We ran GGA-PBE on ZrCrN$_{2}$ (P$\bar{6}$m2) and found that its cell parameter a is 3.064 Å and its unit cell dimension c is 5.211 Å.